Calculated properties

[r²SCAN] andalusite (Al2SiO5): electron effective mass m* = 0.46 m_0